Simulation summary

[r2SCAN] Ca3Pd2Cu [Pnma]: mean Bader atomic volume of calcium = 15.5 Å^3, mean Bader atomic volume of palladium = 36.7 Å^3, mean Bader atomic volume of copper = 21.3 Å^3
[r2SCAN] orthorhombic TaW₂ [Cmcm]: mean Bader atomic volume of tantalum = 14.4 Å^3, mean Bader atomic volume of tungsten = 17.5 Å^3
[r2SCAN+rVV10] orthorhombic CsLa₂CuSeS₃ [Cmcm]: mean Bader atomic volume of cesium = 34.9 Å^3, mean Bader atomic volume of lanthanum = 21.6 Å^3, mean Bader atomic volume of copper = 14.7 Å^3, mean Bader atomic volume of selenium = 32.5 Å^3, mean Bader atomic volume of sulfur = 31.8 Å^3
[r2SCAN+rVV10] orthorhombic bismuth(III) selenide: mean Bader atomic volume of bismuth = 24.8 Å^3, mean Bader atomic volume of selenium = 30.9 Å^3
[r2SCAN] tetragonal Pd₃Au₁₂In [P4/mmm]: mean Bader atomic volume of palladium = 15.4 Å^3, mean Bader atomic volume of gold = 17.8 Å^3, mean Bader atomic volume of indium = 15.0 Å^3
[r2SCAN] tetragonal Y₅Tl₄In [P4/mmm]: mean Bader atomic volume of yttrium = 18.6 Å^3, mean Bader atomic volume of thallium = 35.5 Å^3, mean Bader atomic volume of indium = 34.8 Å^3
[r2SCAN+rVV10] monoclinic Y₂Se₂S [C2/m]: mean Bader atomic volume of yttrium = 15.1 Å^3, mean Bader atomic volume of selenium = 36.5 Å^3, mean Bader atomic volume of sulfur = 36.7 Å^3
[r2SCAN] tetragonal RhPt₂Zn [P4/mmm]: mean Bader atomic volume of rhodium = 13.8 Å^3, mean Bader atomic volume of platinum = 16.9 Å^3, mean Bader atomic volume of zinc = 10.1 Å^3
[r2SCAN] ScHfAu6 [C2/m]: mean Bader atomic volume of scandium = 10.3 Å^3, mean Bader atomic volume of hafnium = 12.8 Å^3, mean Bader atomic volume of gold = 20.2 Å^3
[r2SCAN] monoclinic La₈RuGa₂ [C2/m]: mean Bader atomic volume of lanthanum = 28.4 Å^3, mean Bader atomic volume of ruthenium = 31.5 Å^3, mean Bader atomic volume of gallium = 33.8 Å^3
[r2SCAN] Sc6Si2TeSe3 [C2/m]: mean Bader atomic volume of scandium = 11.6 Å^3, mean Bader atomic volume of silicon = 30.7 Å^3, mean Bader atomic volume of tellurium = 34.7 Å^3, mean Bader atomic volume of selenium = 30.4 Å^3
[r2SCAN+rVV10] orthorhombic Rb₂MnS₃ [Cmce]: mean Bader atomic volume of rubidium = 28.4 Å^3, mean Bader atomic volume of manganese = 11.3 Å^3, mean Bader atomic volume of sulfur = 35.9 Å^3
[r2SCAN] tetragonal DyNi₂P₂ [I4/mmm]: mean Bader atomic volume of dysprosium = 14.8 Å^3, mean Bader atomic volume of nickel = 11.3 Å^3, mean Bader atomic volume of phosphorus = 15.9 Å^3
[r2SCAN] orthorhombic Ru₂PdAl₃ [Cmmm]: mean Bader atomic volume of ruthenium = 22.5 Å^3, mean Bader atomic volume of palladium = 19.9 Å^3, mean Bader atomic volume of aluminum = 5.2 Å^3
[r2SCAN] tetragonal BaMg₄Pd₂ [P4₂/mnm]: mean Bader atomic volume of barium = 27.7 Å^3, mean Bader atomic volume of magnesium = 9.5 Å^3, mean Bader atomic volume of palladium = 46.9 Å^3
[r2SCAN+U] orthorhombic RbCeCoF₆ [Imma]: mean Bader atomic volume of rubidium = 27.0 Å^3, mean Bader atomic volume of cerium = 17.6 Å^3, mean Bader atomic volume of cobalt = 9.7 Å^3, mean Bader atomic volume of fluorine = 15.5 Å^3
[r2SCAN] tetragonal Zr₂RhIr₃Si₄ [P4̄m2]: mean Bader atomic volume of zirconium = 14.2 Å^3, mean Bader atomic volume of rhodium = 18.0 Å^3, mean Bader atomic volume of iridium = 24.4 Å^3, mean Bader atomic volume of silicon = 9.3 Å^3
[r2SCAN] MnPt6Cu [Fm-3m]: mean Bader atomic volume of manganese = 9.4 Å^3, mean Bader atomic volume of platinum = 16.4 Å^3, mean Bader atomic volume of copper = 10.0 Å^3
[r2SCAN] hexagonal MgAuZn [P6₃/mmc]: mean Bader atomic volume of magnesium = 6.0 Å^3, mean Bader atomic volume of gold = 29.1 Å^3, mean Bader atomic volume of zinc = 15.8 Å^3
[r2SCAN+rVV10] C4H8CdO6 [P21/c]: mean Bader atomic volume of cadmium = 15.0 Å^3, mean Bader atomic volume of hydrogen = 4.0 Å^3, mean Bader atomic volume of carbon = 6.7 Å^3, mean Bader atomic volume of oxygen = 17.0 Å^3
[r2SCAN] orthorhombic Mn₂Pd₃In [Cmmm]: mean Bader atomic volume of manganese = 11.8 Å^3, mean Bader atomic volume of palladium = 18.2 Å^3, mean Bader atomic volume of indium = 15.9 Å^3
[r2SCAN] tetragonal Sc₅Ni₂As [I4/mcm]: mean Bader atomic volume of scandium = 13.0 Å^3, mean Bader atomic volume of nickel = 24.9 Å^3, mean Bader atomic volume of arsenic = 32.0 Å^3
[r2SCAN] Mn4Co8Ga3Al [R-3m]: mean Bader atomic volume of manganese = 10.5 Å^3, mean Bader atomic volume of cobalt = 12.9 Å^3, mean Bader atomic volume of gallium = 11.8 Å^3, mean Bader atomic volume of aluminum = 5.6 Å^3
[r2SCAN] trigonal HgScPuO₆ [P3̄1c]: mean Bader atomic volume of mercury = 18.4 Å^3, mean Bader atomic volume of scandium = 8.6 Å^3, mean Bader atomic volume of plutonium = 13.1 Å^3, mean Bader atomic volume of oxygen = 14.0 Å^3
[r2SCAN] NbMn3 [R-3m]: mean Bader atomic volume of niobium = 16.6 Å^3, mean Bader atomic volume of manganese = 13.8 Å^3
[r2SCAN] orthorhombic BaNi₄As₂ [Cmmm]: mean Bader atomic volume of barium = 25.4 Å^3, mean Bader atomic volume of nickel = 12.4 Å^3, mean Bader atomic volume of arsenic = 22.2 Å^3
[r2SCAN] Nb2IrPd [P4/mmm]: mean Bader atomic volume of niobium = 13.6 Å^3, mean Bader atomic volume of iridium = 18.6 Å^3, mean Bader atomic volume of palladium = 18.3 Å^3
[r2SCAN] monoclinic Ga₂Se₂S [Cc]: mean Bader atomic volume of gallium = 13.9 Å^3, mean Bader atomic volume of selenium = 31.8 Å^3, mean Bader atomic volume of sulfur = 28.5 Å^3
[r2SCAN+rVV10] empressite (AgTe): mean Bader atomic volume of silver = 20.5 Å^3, mean Bader atomic volume of tellurium = 31.3 Å^3
[r2SCAN] tetragonal Mo₄Al₃ [I4/mmm]: mean Bader atomic volume of molybdenum = 18.5 Å^3, mean Bader atomic volume of aluminum = 11.0 Å^3
[r2SCAN] (H3O)K(HSO4)2 [P21/c]: mean Bader atomic volume of potassium = 19.3 Å^3, mean Bader atomic volume of hydrogen = 1.4 Å^3, mean Bader atomic volume of sulfur = 3.7 Å^3, mean Bader atomic volume of oxygen = 18.0 Å^3
[r2SCAN+rVV10] C17H11Cl2N3Zn [P-1]: mean Bader atomic volume of zinc = 12.0 Å^3, mean Bader atomic volume of carbon = 10.0 Å^3, mean Bader atomic volume of nitrogen = 13.9 Å^3, mean Bader atomic volume of hydrogen = 6.5 Å^3, mean Bader atomic volume of chlorine = 34.3 Å^3